gas-phase reaction TeH(OEt) → TeH(OH) + C2H4 / transition-state theory on CCSD(T)//PBE0-D3(BJ) (remark: not checked against measurements) / log10 of the high-pressure rate constant in s⁻¹ (200 °C) -13.8 / log10 of the high-pressure rate constant in s⁻¹ (300 °C) -9.0 / log10 of the high-pressure rate constant in s⁻¹ (400 °C) -5.6
the gas-phase reaction Sn(vinyl)Cl3 → SnHCl3 + C2H2 / transition-state theory on r²SCAN-D4//PBE0-D3(BJ) (remark: not checked against measurements) / log10 of the high-pressure rate constant in s⁻¹ (200 °C) -24.5 / log10 of the high-pressure rate constant in s⁻¹ (300 °C) -17.8 / log10 of the high-pressure rate constant in s⁻¹ (400 °C) -13.1